At the harmonic transition-state theory on rev-vdW-DF2 level, the reaction Zn(iPr-amd)(C2H5)* → Zn(iPr-amd)* + C2H5* on Co(0001) (iPr-amd: N,N'-diisopropylacetamidinate) (remark: this method missed its lab check on barriers) shows a log₁₀ of the forward rate constant kf (s⁻¹) at 200 °C of 8.0, a log₁₀ of the forward rate constant kf (s⁻¹) at 300 °C of 8.7, a log₁₀ of the forward rate constant kf (s⁻¹) at 400 °C of 9.2, a common logarithm of the rate constant of the back reaction in s⁻¹ per site, at 300 °C and unit coverages of 6.9 and a log10 of the reactive sticking probability at 300 °C of 0.0. At the harmonic transition-state theory on r²SCAN+rVV10//rev-vdW-DF2 level, SiH2I2(a) → SiHI2(a) + H(a) on Si-terminated CoSi2(111) predosed to a coverage of 6.3 I atoms/nm² (in-plane cell area 1.12 nm²) (remark: the same calculation in rev-vdW-DF2 missed its lab check on clean surfaces' barriers; the layer has a lower arrangement that the search missed) shows a log₁₀ of the forward rate constant kf (s⁻¹) at 200 °C of 3.9, a log₁₀ of the forward rate constant kf (s⁻¹) at 300 °C of 5.5, a log₁₀ of the forward rate constant kf (s⁻¹) at 400 °C of 6.7 and a log10 of the reactive sticking coefficient at 300 °C, neglecting site blocking by the layer of -6.0. According to harmonic transition-state theory on rev-vdW-DF2, the reaction SiH3CH3* → CH3* + SiH3* on Si-terminated TaSi2(10-12) whose surface already holds 3.9 N(CH3)2 per nm² (in-plane cell area 1.53 nm²) (remark: this method missed its lab check on clean surfaces' barriers; an adsorbed state may be short-lived; the layer rearranges into a higher form than its reference, and a lower one may exist; only an estimate, as no saddle converged) has a log₁₀ of the forward rate constant kf (s⁻¹) at 200 °C of -13.9, a log₁₀ of the forward rate constant kf (s⁻¹) at 300 °C of -9.7 and a log₁₀ of the forward rate constant kf (s⁻¹) at 400 °C of -6.7. At the harmonic transition-state theory on optB88-vdW//rev-vdW-DF2 level, Ru(CO)4(ads) → Ru(CO)3(ads) + CO(ads) on Ru(0001) (remark: the same calculation in rev-vdW-DF2 missed its lab check on barriers; a ligand is bound by another atom than usual; it probably has a faster way to split; an earlier saddle may be higher) shows a log₁₀ of the forward rate constant kf (s⁻¹) at 200 °C of 12.5, a log₁₀ of the forward rate constant kf (s⁻¹) at 300 °C of 12.8, a log₁₀ of the forward rate constant kf (s⁻¹) at 400 °C of 12.9 and a common logarithm of the rate constant of the back reaction in s⁻¹ per site, at 300 °C and unit coverages of 6.9.